DFT results

Compound, Functional, Remark, Segregation energy relative to the same defect in bulk NiSi (negative = favourable) [eV]
diffusion of the pair of substitutional Ru and a vacancy on Ni sites along the (011) twin boundary in MnP-type NiSi, r²SCAN, not checked against measurements, -0.25